{"formula": "MnIr4 (121) surface", "sg": "No. 87", "case": "MnIr4 termination above MnIr4", "xc": "r2SCAN", "outer atoms move out from slab middle (Ir) [Å]": -0.07, "outer atoms move out from slab middle (Mn) [Å]": 0.14}
{"formula": "orthorhombic Bi2SiO5", "sg": "No. 36", "case": "Sn atom occupying a Bi lattice site (Sn_{Bi})", "xc": "r2SCAN with HSE06 band edges", "remark": "further charges may be stable", "zero phonon line (hole capture at charge -1) [eV]": 2.21, "relaxation energy (hole capture at charge -1) [eV]": 1.16, "mean phonon energy (hole capture at charge -1) [meV]": 46, "lower bound on the Huang Rhys factor (hole capture at charge -1)": 25.2, "classical barrier to nonradiative capture (hole capture at charge -1) [eV]": 0.24, "emission peak if radiative (hole capture at charge -1) [eV]": 1.05}
{"formula": "LaBi3Se6", "sg": "No. 11", "case": "Fe atom occupying a La lattice site (Fe_{La})", "xc": "HSE06", "transition level above valence band (0/-1) [eV]": 0.08, "transition level below conduction band (0/-1) [eV]": 1.50}
{"formula": "wurtzite GaN", "case": "C–As defect pair (C_{Ga}–As_{N})", "xc": "r2SCAN", "remark": "As_N–C_Ga can rearrange into a lower defect", "metastable transition level above valence band (+3/+2) [eV]": -0.11}
{"formula": "Ca5As3", "sg": "P63/mcm", "case": "(10-10) surface, ending in Ca over Ca and As", "xc": "r2SCAN+rVV10", "work function [eV]": 2.70}
{"formula": "C1b MnAuSn (110) surface", "case": "MnAuSn termination above MnAuSn", "xc": "r2SCAN", "outer atoms move out from slab middle (Mn) [Å]": -0.17, "outer atoms move out from slab middle (Au) [Å]": -0.11, "outer atoms move out from slab middle (Sn) [Å]": 0.24}
{"formula": "Mn5Co6Ga", "sg": "Cmmm", "case": "(001) surface, ending in Mn2Ga over 3 Co and, on the other side, ending in 3 Co over 3 Mn", "xc": "r2SCAN", "mean surface energy [J/m²]": 2.14, "mean tensile surface stress averaged over directions [N/m]": 1.4}
{"formula": "SrGeO3 (012) surface", "sg": "No. 14", "case": "O termination above 3 O, from the bulk band edges", "xc": "HSE06", "electron affinity [eV]": 2.40}
{"formula": "KCdSb", "sg": "P4/nmm", "case": "self-trapped electron", "xc": "r2SCAN+rVV10", "remark": "no self-trapped carrier was found", "trapping energy [eV]": 0.00}
{"formula": "ZrSi2 (021) surface", "sg": "No. 63", "case": "Si termination above Si and Zr", "xc": "r2SCAN", "tensile surface stress averaged over directions [N/m]": 1.7}
{"formula": "CaSi(PO4)2 (11-2) surface", "sg": "No. 12", "case": "O termination above O, from the bulk band edges", "xc": "HSE06", "ionization potential [eV]": 9.00}
{"formula": "Zn2GeSiP4", "sg": "No. 82", "case": "Ge on the Zn site (Ge_{Zn}), 2a site at (0, 0, 0)", "xc": "r2SCAN with HSE06 band edges", "remark": "further charges may be stable", "unpaired electrons (charge +2)": 0.00, "unpaired electrons (charge +1)": 1, "unpaired electrons (charge 0)": 0.00}